- Ti<sub>2</sub>AlN (space group P6<sub>3</sub>/mmc), Mn+1AXn (MAX) phase, pulled along [0001], remaining stress components fully relaxed: r²SCAN distance between the Ti-Al neighbours that the load stretches most (at 12.5% tensile strain) 3.095 Å, distance between the Ti-Al neighbours that the load stretches most (at 15% tensile strain) 3.159 Å, distance between the Ti-Al neighbours that the load stretches most (at 17.5% tensile strain) 3.227 Å, distance between the Ti-Al neighbours that the load stretches most (at 20% tensile strain) 3.298 Å, distance between the Ti-Al neighbours that the load stretches most (at 22.5% tensile strain) 3.373 Å, distance between the Ti-Al neighbours that the load stretches most (at 25% tensile strain) 3.449 Å